DFT results

N_O in amorphous In-Ga-Zn-O (In:Ga:Zn = 3:2:1), at an O site originally bonded to Ga at 2.00 Å, In at 2.15 Å, In at 2.17 Å, In at 2.23 Å by DFT-HSE06 (remark: a learned potential made the glass; not checked against measurements, and a related check on crystals missed; a single hole may be bound too weakly; one site in one model) => (+/0) defect level below the bottom of the conduction band 0.72 eV, (0/−) defect level below the bottom of the conduction band 0.83 eV, (+/0) defect level above the top of the valence band 1.47 eV, (0/−) defect level above the top of the valence band 1.35 eV
V_O in amorphous In-Zn-O (In:Zn = 2:1 at. ratio), 168-atom sample no. 6 by HISS (remark: a learned potential made the glass; not checked against measurements) => (+2/0) charge transition level below the conduction band minimum, between the most stable site of each charge state -0.13 eV
nitrogen substituting for oxygen in amorphous InGaZnO4 with a low density of 5.24 g/cm³, at an O site originally bonded to Ga at 1.80 Å, Ga at 1.87 Å, Zn at 1.95 Å by DFT-HSE06 (remark: a learned potential made the glass; not checked against measurements, and a related check on crystals missed; a single hole may be bound too weakly; one site in one model) => (+/0) defect level below the bottom of the conduction band 1.44 eV, (0/−) defect level below the bottom of the conduction band 0.55 eV, (+/0) defect level above the top of the valence band 0.92 eV, (0/−) defect level above the top of the valence band 1.81 eV
interstitial O in amorphous In-Ga-Zn oxide (In:Ga:Zn = 5:1:3), mean over sites by DFT-r2SCAN (remark: a learned potential made the glass; not checked against measurements, and a related check on crystals missed; the RPA puts such levels lower in energy) => (0/2−) defect level below the bottom of the conduction band 0.61 eV
N-for-O substitution in amorphous Ga-Zn oxide with 5 Ga to every 1 Zn, at an O site originally bonded to Ga at 1.79 Å, Ga at 1.88 Å, Ga at 1.91 Å by HSE06 (relaxed in HSE06) (remark: a learned potential made the glass; not checked against measurements, and a related check on crystals missed; one site in one model) => (+/0) defect level below the bottom of the conduction band 1.90 eV, (0/−) defect level below the bottom of the conduction band 1.84 eV, (+/−) defect level above the top of the valence band 1.50 eV, (+/0) defect level above the top of the valence band 1.47 eV, (0/−) defect level above the top of the valence band 1.53 eV
interstitial O in amorphous In-Ga-Zn oxide (In:Ga:Zn = 1:2:1), at a site where it rests at charge 0 as a peroxide ion, with O bonded to Zn at 2.00 Å, Zn at 2.03 Å, Zn at 2.14 Å, and O bonded to Ga at 2.03 Å by DFT-HSE06 (remark: a learned potential made the glass; not checked against measurements, and a related check on crystals missed; the RPA puts such levels lower in energy; one site in one model) => (0/2−) defect level below the bottom of the conduction band 1.05 eV
Cl_O in amorphous In-Ga-Zn-O (In:Ga:Zn = 4:2:3), at an O site originally bonded to Ga at 1.82 Å, Zn at 1.97 Å, Zn at 2.02 Å, In at 2.26 Å by DFT-HSE06 (remark: a learned potential made the glass; not checked against measurements; one site in one model; includes a lasting rearrangement of the glass) => (+/−) defect level below the bottom of the conduction band -0.79 eV
freestanding monolayer h-BN with O substituted at the N site by rev-vdW-DF2 (remark: the conduction band edge is a weakly bound state; such values missed their lab check) => (+/0) defect level below the bottom of the conduction band 1.25 eV